We ran r2SCAN meta-GGA on Li2Ag4P6O18·2H2O (P-1) and found that its main component Vzz of the EFG tensor at Li is 0.038 ×10²¹ V/m², its electric field gradient asymmetry η at the lithium nucleus is 0.84, its magnitude of the Li quadrupole coupling constant is 0.037 MHz and its highest ν_NQR(Li) is 0.020 MHz. When VCeOSe₂ (C2/m) is calculated with r2SCAN meta-GGA, the Ce magnetic moment is 0.75 μ_B. When Rh2VSi (Cmcm) is calculated with r2SCAN+SOC, the magnetocrystalline anisotropy constant is 0.33 MJ/m³ and the E_MAE is 0.11 meV per magnetic atom. We ran r2SCAN+U on LiYbFeF₆ (lithium ytterbium iron fluoride) (P1̄) and found that its shortest Fe–F distance is 2.00 Å, its shortest Li–F distance is 2.00 Å and its shortest Yb–F distance is 2.18 Å.